Bi$_{2}$S [P$\bar{3}$m1]
functional: vdW-DF-cx
average volume per atom: 29 Å³/atom